DFT results

## nine-layer rhombohedral BaRuO3, indium-on-ruthenium substitution (site 1 of 2), 1 in 6
r²SCAN+SOC results
density of states within about 0.4 eV of the Fermi energy: 0.562 states/eV per atom

## NiAs-type SnCu (P63/mmc), Co substituting for Sn, 1 in 16
DFT (PBEsol) results
density of states within about 0.4 eV of the Fermi energy: 0.417 states/eV per atom
electron spin polarization in an energy window around EF: -22.43 %
net magnetic moment of the simulation cell (spin only): 1.865 Bohr magnetons
largest on-site spin moment: 1.805 Bohr magnetons

## Ca8PN4 (F-43m), carbon-on-nitrogen substitution, 25% C
r²SCAN+rVV10 results
remark: doubtful: the average over energy may be far from the value at the Fermi level itself, and can even change the other way
density of states within about 0.4 eV of the Fermi energy: 0.564 states/eV per atom

## Hf2ZrW3C6 (C2/m), neutral zirconium-on-hafnium antisite defect, 24-atom cell
hybrid DFT (HSE06) results
density of states within about 0.4 eV of the Fermi energy: 0.226 states/eV per atom

## Mn3Co (P63/mmc), iron-on-manganese substitution, 1 in 18
hybrid DFT (HSE06) results
density of states within about 0.4 eV of the Fermi energy: 0.670 states/eV per atom

## Y4Ir7Ge6 (Im-3m), tin-on-germanium substitution, 8.33% Sn
v2-sregTM results
density of states within about 0.4 eV of the Fermi energy: 0.378 states/eV per atom

## CrPd9Au2 (P4/mmm)
hybrid DFT (HSE06) results
remark: not the ground state
density of states within about 0.4 eV of the Fermi energy: 0.606 states/eV per atom
electron spin polarization in an energy window around EF: -12.48 %
largest on-site spin moment: 3.472 Bohr magnetons

## Pd13Te3 (Fd-3m), selenium-on-tellurium substitution (site 1 of 2), 1 in 6
r²SCAN-L results
density of states within about 0.4 eV of the Fermi energy: 0.640 states/eV per atom

## Ti5V3O16 (P1)
WC results
density of states within about 0.4 eV of the Fermi energy: 0.253 states/eV per atom
electron spin polarization in an energy window around EF: 94.07 %
largest on-site spin moment: 0.976 Bohr magnetons

## Zr4AuGa (P4/mcc), neutral gold-on-zirconium antisite defect, 24-atom cell
vdW-DF-C09 results
density of states within about 0.4 eV of the Fermi energy: 1.069 states/eV per atom

## Ba2VS4 (P21/m), In substituting for V, 1 in 4
hybrid DFT (HSE06) results
remark: doubtful: the cell isn't fully relaxed
density of states within about 0.4 eV of the Fermi energy: 0.002 states/eV per atom
net magnetic moment of the simulation cell (spin only): 2 Bohr magnetons
largest on-site spin moment: 0.937 Bohr magnetons

## Si7C3 (Cm), aluminum-on-silicon substitution (site 4 of 7), 1 in 21
DFT-LDA results
density of states within about 0.4 eV of the Fermi energy: 0.088 states/eV per atom